First-principles data

GeO4Sn (No. 113) by DFT (PBE) => V/N 11 Å^3/atom
4H-gallium selenide, ultrathin sheet, layer number N = 1 by HSE06@PBE => E_vac − E_CBM 3.3 eV; vs observed: GaSe (phase not stated): electron affinity 3.35 eV
N2NbTa (No. 44) by DFT (PBE) => V/N 11 Å^3/atom
AlIn5Se3Te3, ultrathin sheet by LAK (remark: doubtful: it includes the strain energy of another functional's geometry) => mixing energy relative to isostructural In2TeSe and Al2TeSe sheets 0.538 meV atom⁻¹
tetragonal zirconium oxysulfide, arsenic dopant on a sulfur site, 1-in-8 replacement by r2SCAN meta-GGA => cell parameter a 3.611 Å, c-axis lattice parameter 6.413 Å, average of the 13 shortest interatomic distances from the doping site 2.955 Å, volumetric strain based on volume per atom 1.145 %
Mg6Se2STe3 (P-62m) by PET-OMAD-S (machine-learned potential) => transverse sound velocity vt of the polycrystalline aggregate 2.389 km/s, Debye characteristic temperature from elastic data 281.4 K
FeNi, (001)-oriented film, thickness ≈ 9 Å, indexed as {10-10} in the underlying hexagonal cell, Mn substituted for the outermost Fe by DFT (PBEsol) => density of states within about 0.2 eV of the Fermi energy 1.001 states/eV per atom, spin polarization near EF -39.80 %, maximum local spin moment 3.291 Bohr magnetons
Co2Fe3 (No. 166), (0001) surface plane, 12.3 Å thin film by DFT (PBE) => density of states within about 0.2 eV of the Fermi energy 0.807 states/eV per atom, spin polarization near EF -60.09 %, maximum local spin moment 2.659 Bohr magnetons